CoAs [Pnma], -3% biaxial strain in the (001) plane / SevenNet-l3i5 (machine-learned potential) / strain energy 13.72 meV atom⁻¹ / ⟨σ_∥⟩ (tension positive) -5.395 GPa
orthorhombic YSc₆AlN₈ [Pmm2], applied [001]–[100] shear of +3% / MACE-MPA-0 (machine-learned potential) / strain energy 3.803 meV atom⁻¹ / tangential stress 3.518 GPa
tetragonal InTe [I4/mcm], -2.25% [110] uniaxial strain / DFT (PBE) / strain energy 1.990 meV atom⁻¹ / axial stress under uniaxial loading (tensile positive) -0.736 GPa
trigonal WMoAl₁₀ [P312], -0.5% [112̄0] uniaxial strain / PET-OMAD-S (machine-learned potential) / strain energy 0.250 meV atom⁻¹ / axial stress under uniaxial loading (tensile positive) -1.064 GPa
2H-CuGaO2 [P63/mmc], +3% biaxial strain in the (0001) plane / DFT (PBEsol) / strain energy 16.08 meV atom⁻¹ / ⟨σ_∥⟩ (tension positive) 7.461 GPa
Cd2Hg2STe3 [Pm], +1.2% biaxial strain in the (100) plane / PW91 / strain energy 1.123 meV atom⁻¹ / ⟨σ_∥⟩ (tension positive) 0.429 GPa
rutile MoO₂, -3% [110] uniaxial strain / MACE-MPA-0 (machine-learned potential) / strain energy 10.79 meV atom⁻¹ / axial stress under uniaxial loading (tensile positive) -9.727 GPa
orthorhombic BaTiO₃, +3% (001) biaxial strain, out-of-plane dimension fixed / MACE-MPA-0 (machine-learned potential) / strain energy 21.91 meV atom⁻¹ / ⟨σ_∥⟩ (tension positive) 7.929 GPa
tetragonal Zr₂Al [I4/mcm], +1% (001) biaxial strain, out-of-plane dimension fixed / EAM (force field) (remark: doubtful: it relaxed to a cell whose proportions differ from the given one's by over 8%) / strain energy 2.639 meV atom⁻¹ / ⟨σ_∥⟩ (tension positive) 1.944 GPa
trigonal WTi₃CN₃ [P3m1], +1.5% strain along [112̄0], no Poisson relaxation / CHGNet 0.3.0 (machine-learned potential) / strain energy 2.240 meV atom⁻¹ / axial stress under uniaxial loading (tensile positive) 4.760 GPa
orthorhombic ScTaO₄ [Cmc2₁], -1.5% [010] uniaxial strain / SevenNet-0 (machine-learned potential) / strain energy 0.984 meV atom⁻¹ / axial stress under uniaxial loading (tensile positive) -1.629 GPa
tetragonal Zr₄CAs₄ [I4/mmm], under biaxial strain of -2.4% in the (001) plane / PET-OMat-S (machine-learned potential) / strain energy 12.98 meV atom⁻¹ / ⟨σ_∥⟩ (tension positive) -3.499 GPa
4H-BaMnO₃, under biaxial strain of -3% in the (112̄0) plane / PET-OMat-S (machine-learned potential) (remark: not the ground state) / strain energy 20.09 meV atom⁻¹ / ⟨σ_∥⟩ (tension positive) -8.465 GPa
cubic PtFeNi₆ [Fm3̄m], +1.5% (001) biaxial strain, out-of-plane dimension fixed / PET-OMat-S (machine-learned potential) / strain energy 6.687 meV atom⁻¹ / ⟨σ_∥⟩ (tension positive) 6.016 GPa
orthorhombic Ti₃Al₅ [Pmmm], -1% [100] uniaxial strain / SevenNet-l3i5 (machine-learned potential) / strain energy 0.413 meV atom⁻¹ / axial stress under uniaxial loading (tensile positive) -0.801 GPa
monoclinic TaNb₃P₄ [C2], under biaxial strain of +3% in the (010) plane / DFT (PBEsol) / strain energy 32.73 meV atom⁻¹ / ⟨σ_∥⟩ (tension positive) 11.33 GPa
orthorhombic LiMnO₂ [Pmmn], +1.5% (010) biaxial strain, out-of-plane dimension fixed / PET-OMat-S+D3(BJ) (machine-learned potential) / strain energy 4.141 meV atom⁻¹ / ⟨σ_∥⟩ (tension positive) 4.547 GPa
high-temperature clinoenstatite (MgSiO₃), under biaxial strain of -1% in the (010) plane / PET-OMat-S (machine-learned potential) / strain energy 1.536 meV atom⁻¹ / ⟨σ_∥⟩ (tension positive) -2.407 GPa
trigonal ScAl₃O₆ [P3̄m1], under biaxial strain of -2% in the (0001) plane / PET-MAD-S 1.6 (machine-learned potential) / strain energy 11.89 meV atom⁻¹ / ⟨σ_∥⟩ (tension positive) -10.24 GPa
Mg6CdZnO8 [P2/m], +1.5% biaxial strain in the (010) plane / PET-MAD-S 1.6 (machine-learned potential) / strain energy 4.848 meV atom⁻¹ / ⟨σ_∥⟩ (tension positive) 5.087 GPa
rhombohedral ScAlO₃ [R32], +1.5% (101̄0) biaxial strain, out-of-plane dimension fixed / rigid-ion Morse (force field) / strain energy 7.281 meV atom⁻¹ / ⟨σ_∥⟩ (tension positive) 7.412 GPa
tetragonal FeCo₆Pt [P4/mmm], under biaxial strain of -0.75% in the (110) plane / PET-OMat-S (machine-learned potential) / strain energy 1.297 meV atom⁻¹ / ⟨σ_∥⟩ (tension positive) -2.396 GPa
alpha-quartz SiO₂ [P3₁21], under biaxial strain of +3% in the (112̄0) plane / DFT-LDA / strain energy 6.778 meV atom⁻¹ / ⟨σ_∥⟩ (tension positive) 2.997 GPa
monoclinic W₂Mo₂Se₇Te [Pm], under biaxial strain of +2% in the (001) plane / PBE+D3(BJ) / strain energy 10.25 meV atom⁻¹ / ⟨σ_∥⟩ (tension positive) 3.995 GPa
hexagonal W₄MoN₅ [P6̄m2], under biaxial strain of +0.8% in the (0001) plane / PET-MAD-S 1.6 (machine-learned potential) / strain energy 2.064 meV atom⁻¹ / ⟨σ_∥⟩ (tension positive) 4.001 GPa
YSi2NbO8 [I-4], -2.4% biaxial strain in the (001) plane / DFT (PBE) / strain energy 16.67 meV atom⁻¹ / ⟨σ_∥⟩ (tension positive) -10.93 GPa
Ge7Si [C2/m], +1% biaxial strain in the (001) plane / DFT-LDA / strain energy 2.393 meV atom⁻¹ / ⟨σ_∥⟩ (tension positive) 1.755 GPa
monoclinic ZrTi₂GeO₈ [P2], +3% strain along [010], no Poisson relaxation / DFT-LDA / strain energy 9.428 meV atom⁻¹ / axial stress under uniaxial loading (tensile positive) 8.495 GPa
tetragonal Fe₃Co₂Mn [P4/mmm], under biaxial strain of -2% in the (001) plane / MEAM (force field) / strain energy 4.520 meV atom⁻¹ / ⟨σ_∥⟩ (tension positive) -2.828 GPa
MgCdS2 [R3m], +2% biaxial strain in the (0001) plane / PET-OMat-S (machine-learned potential) / strain energy 5.916 meV atom⁻¹ / ⟨σ_∥⟩ (tension positive) 1.859 GPa
rhombohedral AlBN₂ [R3m], under biaxial strain of +1% in the (0001) plane / DFT-LDA / strain energy 2.886 meV atom⁻¹ / ⟨σ_∥⟩ (tension positive) 5.792 GPa
Al2CS [R-3m], +0.5% uniaxial strain along [1-100] / SevenNet-l3i5 (machine-learned potential) / strain energy 0.194 meV atom⁻¹ / axial stress under uniaxial loading (tensile positive) 1.009 GPa